Calculated properties

r²SCAN run on zinc-blende GeSi (F-43m), interstitial Pt, ordered model, neutral finished: distance from Pt to Si (the 3 nearest Si) = 2.39 Å, distance from Pt to Ge (the 3 nearest Ge) = 2.51 Å